Simulation summary

MS0 gives a (100)-oriented film of TiCo2Al (film thickness ~9 Å, plane indexed on the ordered lattice) (remark: doubtful: the cells may be in different spin or electronic states, so their differences needn't come from the stated change) a work function Φ of 4.41 eV.
r2SCAN+SOC predicts that a neutral N-on-C antisite in Hf4Ti2CN5 in P3m1 (48-atom cell, from the pure elements) (remark: doubtful: it includes the strain energy of another functional's geometry) has an energy of formation of -1.50 eV.
HSE gives the (001) Y5Ir2 surface in C2/c (thickness t = 7.1 Å) a work function Φ of 3.04 eV.
HSE predicts that a neutral missing Te atom (site 3 of 3) in Cd8S5Te3 in Cm (32-atom cell, chemical potentials of the pure elements) has an energy of formation of 2.32 eV.
GGA-PBEsol predicts that substitutional Cl on the Se site in AgAlSnSe4 in I-4 (site fraction 1/20) (remark: doubtful) has a computed largest gap near E_F of 0.419 eV. Experiment gives undoped AgAlSnSe4 (tetragonal) a band gap of 1.85 eV.
r²SCAN predicts that substitutional Fe on the Sn site in Sc2TiSnN in P4/mmm (with 12.5% iron) (remark: doubtful) has a total magnetic moment per cell of 1.71 μ_B.
GGA-PBEsol gives the (100) SrPt2GaAl surface in I-4m2 (thickness t = 4.2 Å) a computed band gap E_g of 0.00 eV.
BLYP gives the (11-20) Ge5SSe3Te surface in R3m (thickness t = 4.0 Å) a VBM depth below vacuum of 4.60 eV.